## HfZrTiN3 [Imm2], (010) surface, 4.4 Å film
DFT-PBEsol results
work function: 2.65 eV

## NbTiS4 [Cmmm, No. 65], (1 0 0) surface, slab thickness = 12.5 Å
RPBE results
work function: 5.22 eV

## RbCs2 [Fmmm, No. 69], (0 1 0) surface, slab thickness = 7.5 Å
DFT-PBE results
work function: 2.12 eV

## BaCo2As2 [I4/mmm], (101) surface, 3.7 Å film
DFT-PBEsol results
work function: 4.25 eV

## B20 CoSi [P213], (001) surface, 4.4 Å film
DFT-PBE results
work function: 4.62 eV
measured: CoSi (P213): work function 4.87 eV (polycrystal)

## zincblende FeN [F-43m, No. 216], (1 1 0) surface, slab thickness = 7.5 Å
revPBE results
remark: doubtful
work function: 4.77 eV

## AgMg2Li [Fm-3m, No. 225], (1 1 0) surface, slab thickness = 11.8 Å
DFT-PBE results
work function: 3.86 eV

## VTiO4 [Cmmm, No. 65], (1 0 0) surface, slab thickness = 9.7 Å
DFT-PBE results
work function: 5.87 eV

## L12 Cu3Au [Pm-3m], (111) surface, 6.4 Å film
DFT-r2SCAN results
remark: doubtful: the k-mesh, or the interpolation on it, may be too coarse
work function: 4.95 eV

## Pt3Ge [C2/m, No. 12], (0 1 0) surface, slab thickness = 11.7 Å
DFT-PBEsol results
work function: 5.35 eV

## CuCoSi4 [R-3m, No. 166], (11-20) surface, slab thickness = 5.8 Å
DFT-PBE results
work function: 4.84 eV

## GaCa [Cmcm, No. 63], (1 0 0) surface, slab thickness = 3.9 Å
vdW-DF-cx results
work function: 1.45 eV

## Zr6CN5 [C2/m, No. 12], (1 0 0) surface, slab thickness = 14.5 Å
DFT (LDA) results
work function: 2.97 eV

## Ni3In2Bi2 [C2/m], (110) surface, 4.0 Å film
DFT-PBEsol results
work function: 3.98 eV

## Al5Cu, (001) film, slab thickness ca. 13 Å, Miller indices {111} in the underlying cubic lattice, Ga substitution at the outermost Al positions
RPBE results
work function: 3.94 eV

## W2C [Pbcn, No. 60], (0 0 1) surface, slab thickness = 5.2 Å
DFT-PBEsol results
work function: 4.14 eV
measured: W2C (phase not stated): work function 4.58 eV (Richardson constant 190 A/cm2K2)